Simulation summary

NdGeSi (Imma), -4.5% biaxial strain in the (001) plane
functional: r2SCAN
net spin moment: 1.11 μB/atom

Co (Fm3̄m), spins alternating (111) planes
functional: LDA
net spin moment: 0.00 μB/atom
expt.: Co (close-packed cubic, Fm-3m): saturation moment per atom 1.7 μB

C15 TaCo₂
functional: r2SCAN
net spin moment: 1.03 μB/atom

Mn₄CAs₂ (P6̄2m)
functional: PBE
net spin moment: 1.14 μB/atom